formula; space group; theory; result
Ga2Te3; Cm, no. 8; r²SCAN+rVV10; total DOS at the Fermi energy calculated with SOC 0.25 per eV per atom
Mg4TaPd5; P4/mmm, no. 123; DFT (r2SCAN); enthalpy of formation -0.61 eV atom⁻¹
LaNiPdSb2; P4/nmm, no. 129; DFT (r2SCAN); "volume-normalized absorption cross section of a small nanosphere in water (400–700 nm) 18 μm²/μm³; volume-normalized absorption cross section of a small nanosphere in water (700–1350 nm) 7.3 μm²/μm³"
HfZrRhPd; F-43m, no. 216; DFT (r2SCAN); "ε2^inter(0.5 eV) 104; ε2^inter(0.75 eV) 32; ε2^inter(1 eV) 19; ε2^inter(1.25 eV) 18; ε2^inter(1.5 eV) 18; ε2^inter(2 eV) 6.3"
K3Sb; P63/mmc, no. 194; r²SCAN+rVV10; "Vzz(Sb) 2.96 ×10²¹ V/m²; EFG asymmetry parameter η at the Sb site 0.00; size of the Sb NMR quadrupolar coupling CQ 38.8 MHz; highest nuclear quadrupole resonance frequency of antimony 11.7 MHz"
NiCo2Ti3(PO4)6; R3, no. 146; r²SCAN+U; "in-plane electron effective mass m*ab 39 m₀; conduction-band effective mass along c 14 m₀"
Nb6Ir7Al16; Fm-3m, no. 225; DFT (r2SCAN); "mean Bader basin volume V_Bader of Nb 16.6 Å³; mean Bader basin volume V_Bader of Ir 34.6 Å³; mean Bader basin volume V_Bader of Al 6.2 Å³"
Sc2CoIn; P4/mmm, no. 123; DFT (r2SCAN); absorptive part ε2 of the interband dielectric function averaged from 800 to 2500 nm 20